Calculated properties

rev-vdW-DF2 run on orthorhombic MoS₃ (molybdenum trisulphide) (Pnma), -1.2% (001) biaxial strain finished: volume per atom = 23.5 Å³ per atom
r²SCAN run on hexagonal VPdS₂ (P6̄m2) finished: volume per atom = 15.9 Å³ per atom
r²SCAN run on orthorhombic Ba₄AgGaO₆ (Cmcm), 20 GPa finished: volume per atom = 15.1 Å³ per atom
GGA-PBEsol run on hexagonal Co₃Ni (P6₃/mmc), -1.6% [11̄00] uniaxial strain finished: volume per atom = 10.3 Å³ per atom